formula	case	theory	on-site IFC of Pb (softest axis) [eV/Å²]	Pb self-force constant in the principal direction of intermediate stiffness [eV/Å²]	maximum principal value of the onsite force-constant tensor Φii of the lead atom [eV/Å²]
c-indium sesquioxide	Pb substitutional on In, C2-symmetric In site, charge +1	DFT (PBEsol)	16.5	20.5	23.7